Computed values

Cd3PbSe4 (Pm-3m, no. 221)
functional: DFT (PBE)
atomic volume: 25.3 Å^3/atom